First-principles data

AsAuF₆ [Ia3̄] by DFT (r2SCAN) -> energy spacing of the two uppermost valence bands 0.00 eV
CuH₄MgNa [P2₁/m] by DFT (r2SCAN) -> energy spacing of the two uppermost valence bands 0.08 eV
MnPt₄ [C2/m] by DFT (r2SCAN) -> net magnetization 0.00 μB/atom
yavapaiite-type BaO₈P₂Sn by hybrid DFT (HSE06) -> theoretical Eg^dir 6.10 eV, theoretical electronic band gap Eg with SOC included 5.95 eV, theoretical Eg^dir (with SOC) 6.10 eV [experiment: optical gap 3.65 eV (UV absorption edge, UV-Vis absorption)]
CdF₄H₂ [Fddd] by DFT (r2SCAN) -> average Cd Bader charge 1.58 e, average H Bader charge 0.74 e, average F Bader charge -0.77 e
LiRu₃Ta₂ [P4/mmm] by DFT (r2SCAN) -> bare Drude plasma energy 4.81 eV, smallest principal Drude plasma energy ħω_p 4.30 eV, lowest plasmon energy 12.26 eV, solar energy absorption of an opaque layer 44 %, daylight transmittance of a 10 nm film 15 %, bandwidth of hyperbolic dispersion 0.00 eV
BiGdO₈Sr₄ [P2/m] by DFT (r2SCAN) -> hole effective mass along the b axis 1.3 mₑ, effective hole mass parallel to a 14 mₑ
Ba2Sr5Bi3O2 [I4/mmm] by r2SCAN+rVV10 -> saturation magnetic polarisation Js 0.025 T, spin polarisation at the Fermi level 69 %